Computed values

compound & system & functional & remark & anion vertical detachment energy [eV] \\
\hline
gaseous W(OH)3 & name: trihydroxotungsten & ωB97M-V//ωB97X-D3(BJ) & not checked against measurements & 1.02 \\